Computed values

tetragonal TiCoPdZn (P4mm, #99) | r2SCAN | field gradient Vzz (Ti): 1.28 ×10²¹ V/m² | field gradient's asymmetry (Ti): 0.00 | quadrupole coupling size (Ti): 7.67 MHz | highest NQR line (Ti): 1.64 MHz | field gradient Vzz (Co): -0.97 ×10²¹ V/m² | field gradient's asymmetry (Co): 0.00